| Formula | Case | Functional | Remark | Result |
|---|---|---|---|---|
| SiC (polytype 4H, P63mc) with 3.8×10²⁰ cm⁻³ of As impurities at 0.781% occupancy of the C sublattice | periodic array of neutral dopants, site beside 4 Si (hexagonal), at the undoped r2SCAN lattice, site symmetry 3m, no spin-orbit coupling | r2SCAN | not checked against measurements; another form is close in energy, and other methods may prefer it | EF − EC 0.165 eV |
| F-43m GaAs with [Si_Ga] = 1.4×10²¹ cm⁻³ (6.25% of Ga sites) | periodic array of neutral dopants, at the undoped r2SCAN lattice, no spin-orbit coupling | r2SCAN | not checked against measurements; the sampled k-points may miss some valleys | EF − EC 0.859 eV |
| R3m InGaZnO₄ with Hf substituted for 6.25% of the Ga atoms (7.7×10²⁰ cm⁻³) | crystal with Ga and Zn in separate layers, periodic array of neutral dopants, at the undoped r2SCAN lattice, no spin-orbit coupling | TASK on r2SCAN geometries | not checked against measurements | EF − EC (rigid-band approximation, undoped host at the same electron concentration) 0.918 eV; g(EF) of the undoped host in the rigid-band model at equal electron concentration 1.5e+21 per eV per cm³ |
| SiGe (F-43m) with Bi on 6.25% of the Si sites (1.5×10²¹ cm⁻³) | ordered alloy, periodic array of neutral dopants, at the undoped r2SCAN lattice, no spin-orbit coupling | LAK on r2SCAN geometries | not checked against measurements | EF − EC (rigid-band approximation, undoped host at the same electron concentration) 0.348 eV; g(EF) of the undoped host in the rigid-band model at equal electron concentration 7e+21 per eV per cm³ |
| R3m InGaZnO₄ with Zr substituted for 6.25% of the In atoms (7.7×10²⁰ cm⁻³) | crystal with Ga and Zn in separate layers, periodic array of neutral dopants, at the undoped r2SCAN lattice, no spin-orbit coupling | LAK on r2SCAN geometries | not checked against measurements | EF − EC (undoped host with the same number of electrons in jellium) 0.973 eV |
| fluorine-doped SnO₂ (space group P42/mnm) with 2.08% of the oxygen substituted (1.1×10²¹ dopant atoms/cm³) | periodic array of neutral dopants, at the undoped r2SCAN lattice, no spin-orbit coupling | TASK on r2SCAN geometries | not checked against measurements | EF − EC (undoped host with the same number of electrons in jellium) 1.215 eV |
| In₂O₃ (space group Ia-3) with 6.25% of the In atoms replaced by Ge (1.9×10²¹ cm⁻³) | periodic array of neutral dopants, site beside 6 O, at the undoped r2SCAN lattice, site symmetry -3, no spin-orbit coupling | HSE06 on r2SCAN geometries | not checked against measurements; another form is close in energy, and other methods may prefer it | EF − EC (undoped host with the same number of electrons in jellium) 1.774 eV |
| InGaZnO4 (R3m) with H on 2.78% of the O sites (1.4×10²¹ cm⁻³) | crystal with Ga and Zn in separate layers, periodic array of neutral dopants, site beside 1 Ga and 3 Zn, at the undoped r2SCAN lattice, site symmetry m, no spin-orbit coupling | r2SCAN | not checked against measurements | EF − EC (rigid-band approximation, undoped host at the same electron concentration) 1.338 eV; g(EF) of the undoped host in the rigid-band model at equal electron concentration 2.1e+21 per eV per cm³ |
| Ge (Fd-3m) with Bi on 1.85% of the Ge sites (8.1×10²⁰ cm⁻³) | periodic array of neutral dopants, at the undoped r2SCAN lattice, no spin-orbit coupling, conduction band edge taken at L | LAK on r2SCAN geometries | not checked against measurements; the sampled k-points may miss some valleys | EF − EC 0.401 eV |
| F-43m InP with [Se_P] = 1.2×10²¹ cm⁻³ (6.25% of P sites) | periodic array of neutral dopants, at the undoped r2SCAN+rVV10 lattice, no spin-orbit coupling | HSE06 on r2SCAN geometries | not checked against measurements | EF − EC (rigid-band approximation, undoped host at the same electron concentration) 1.088 eV; g(EF) of the undoped host in the rigid-band model at equal electron concentration 7.3e+21 per eV per cm³ |
| heavily doped SiGe (F-43m) with 1.56% substitution of Ge by Bi ([Bi] = 3.7×10²⁰ cm⁻³) | ordered alloy, periodic array of neutral dopants, at the undoped r2SCAN lattice, no spin-orbit coupling | HSE06 on r2SCAN geometries | not checked against measurements | EF − EC (rigid-band approximation, undoped host at the same electron concentration) 0.155 eV; g(EF) of the undoped host in the rigid-band model at equal electron concentration 3.6e+21 per eV per cm³ |
| ZnO (P63mc) with B on 6.25% of the Zn sites (2.6×10²¹ cm⁻³) | periodic array of neutral dopants, at the undoped r2SCAN lattice, no spin-orbit coupling | r2SCAN | not checked against measurements | EF − EC (undoped host with the same number of electrons in jellium) 1.785 eV |